[ωB97X-D3(BJ)] gas-phase oxidative addition Rh(acac) + Cl2 → Rh(acac)Cl2, acac: acetylacetonate (remark: a ground state's spin is unsure): reaction entropy change ΔS at 298 K and a pressure of 1 bar = -151.4 J/(mol K), zero-point energy correction to the reaction enthalpy = 5.7 kJ/mol
[RPBE//r2SCAN+rVV10] a rearranged form of fluorinated hexagonal La2O3(0001), with F, after replacing 0.8 O per nm² by 2 F each, 1.20 nm² cell: vacuum level offset between the modified and unmodified surfaces (modified minus unmodified), referenced to the bulk-like region of the slab = 0.02 eV
[r2SCAN with a full core hole] a-In–Ga–Zn–O with cation ratio In:Ga:Zn = 3:2:1, O atom (neighbours Ga at 1.80 Å (which has 4 O), In at 2.15 Å (6 O), In at 2.22 Å (6 O); 2.6 Å from the defect) at an O vacancy (charge 0; the missing O was bonded to 1 In, 2 Ga and 1 Zn; nearest metals Ga at 1.8 Å, In at 1.8 Å, Zn at 2.5 Å, Ga at 2.5 Å and Ga at 3.5 Å) (remark: such values missed their lab check; a learned potential made the glass): O K-edge XAS onset shift vs. the same atom in the defect-free structure = 0.08 eV, O K-edge NEXAFS centroid shift referenced to the same atom without the defect = 0.05 eV
[optB88-vdW//rev-vdW-DF2] Si2H6 adsorbed on the NiSi (010) facet terminated by nickel and silicon (b axis shortest, c axis longest) (remark: the same calculation in rev-vdW-DF2 missed its lab check; an adsorbate has partly split): adsorption energy, with more negative values meaning stronger binding = -1.39 eV, energy of formation from SiH4(g) and H2(g) = -1.26 eV
[r²SCAN] Ti2AlN (P63/mmc), MAX-phase structure, in tension along [2-1-10], other stresses relaxed (remark: not checked against measurements; in r2SCAN an instability sets in before the peak): critical engineering strain ε_c at peak tensile stress = 25 %
[r2SCAN+rVV10] clean Cu(111), Sn atom (bonded to 4 N, and to 2 Cu of the surface) of intact adsorbed Sn(NMe2)4, at a coverage of 0.67/nm² (remark: partly dissociated, with a bond stretched by over 18%; at best metastable, as a reacted form is lower): shortest Sn–N bond length = 2.06 angstrom, longest Sn–N bond length = 2.40 angstrom, minimum Sn–Cu bond distance to the substrate = 2.70 angstrom, maximum Sn–Cu bond distance to the substrate = 2.71 angstrom, height relative to the topmost heavy atom of the surface before adsorption = 2.4 angstrom
[r2SCAN+rVV10] bare Ge(100), with buckled dimers (p(2×2)), reaction Ti(NMe2)3* → Ti(NMe2)2* + NMe2* (further dissociation; following Ti(NMe2)4 → Ti(NMe2)3* + NMe2*; the grafted Ti is bonded to one Ge of the surface), 1.28 nm² cell (remark: the reference surface isn't in its lowest form): d(N–Ge) at the TS (bond formed) = 2.08 angstrom, TS bond length of the Ti–N bond that is cleaved = 3.05 angstrom, lower bound on the imaginary vibrational wavenumber of the transition state = 72 cm^-1
[DD-PBE0 on r2SCAN geometries] extra Ir atom in amorphous sp²-bonded BN, -1 charge state, Fermi level at the middle of the gap, averaged over supercells using the most stable site in each (remark: not checked against measurements; the glass is a bond-switching model; the glass settled further in some cells): dissolution energy with respect to a free Ir atom = -4.05 eV
[r²SCAN] gallium monoarsenide, complex of a vacancy on the As sublattice and a S dopant on an As site (V(As)–S(As)), total magnetic moment 1 μB for q = +1 and 0 μB for q = 0 (remark: one charge is never the lowest (negative U); one vibration describes it poorly; from an extrapolated curve; such barriers missed their lab check, and real ones can be far lower): non-radiative hole-capture barrier by Marcus theory, starting from charge state 0 = 0.02 eV
[LAK on r2SCAN geometries] amorphous form of Ga2O3, Ga atom (bonded to 5 O; 3.07 Å from the defect) at an O vacancy with one H 3.0 Å away (charge -1; as H on metal; the missing O was bonded to 3 Ga; the metals nearest to the vacant site are Ga at 1.0 Å, Ga at 1.8 Å, Ga at 2.5 Å, Ga at 3.0 Å and Ga at 3.2 Å) (remark: such values missed their lab check; a learned potential made the glass; metals trap two of the electrons; includes a lasting rearrangement of the glass): ⁷¹Ga quadrupole coupling constant (C_Q) = -11.8 MHz
[PBE0-D3(BJ)/SMD//B3LYP-D4] GeH(OH)2-GeH3 as a germanium cluster model, Ge-Ge bond oxidized by H2O2(aq) with HF(aq), 3 extra explicit water molecules, etchant 1 M with components pre-complexed, non-lowest alternative, multi-step oxidation (remark: this method missed its lab check; ωB97M-V's barriers for Ge and SiGe are far above those from measured etch rates): activation free energy at 25 °C (largest rise from the reactants or any earlier minimum) = 110.9 kJ/mol
[HSE06 on r2SCAN geometries] a-In–Ga–Zn–O with cation ratio In:Ga:Zn = 2:1:2, O atom (bonded to 1 In, 1 Ga and 2 Zn at 1.90 to 2.42 Å), pristine, quenched model 7 (remark: such values missed their lab check; a learned potential made the glass): C_Q (e²qQ/h) of ¹⁷O = -1.88 MHz
[PBEsol on r2SCAN geometries] trimolybdenum silicide (Pm-3n, cubic), Au diffusion by exchange with a vacancy, Mo-substitutional, in a pair with V_Mo, rich limits at Δμ_i = 0 or zero vacancy formation energy, whichever is reached first, without other compounds (remark: the same calculation in r2SCAN missed its lab check; an upper bound; diffusion in real samples may be far faster): diffusion activation energy at the equilibrium vacancy concentration under Mo-rich conditions = 3.93 eV, diffusion activation energy at the equilibrium vacancy concentration under Si-rich conditions = 3.43 eV
[r2SCAN+rVV10//rev-vdW-DF2] reaction Rh(acac)3* → Rh(acac)2* + acac* on Rh(111) predosed with 5.7 CO per nm², 1.57 nm² cell, acac: acetylacetonate (remark: the same calculation in rev-vdW-DF2 missed its lab check on clean surfaces' barriers; the saddle has no imaginary mode on a rigid slab; any barrier to entering the layer is left out; DFT didn't follow the whole path; the slab's lower magnetic state isn't used): apparent activation energy relative to the gas-phase reactant = -1.98 eV
[optB86b-vdW on r2SCAN geometries] Mo3Al (Pm-3n, cubic), Ge dopant on an Al site (Ge(Al)) (remark: not checked against measurements): solution energy of Ge relative to bulk Ge and bulk Al = 0.22 eV
[r2SCAN+rVV10 on r2SCAN geometries] HfO2(-111) in its monoclinic phase, terminated by 2.3 terminal and 2.3 bridging OH per square nanometre, with OH then replaced by F at a density of 3.1 per square nanometre, recoil ejection of F from the surface, momentum imparted along the outward normal to F lying 0.81 Å below the uppermost atom and held to the surface by 2 F-Hf bonds, 1.31 nm² surface cell at 0 K (remark: not checked against measurements): energy cost of removing a neutral fluorine atom with all atomic positions fixed = 7.10 eV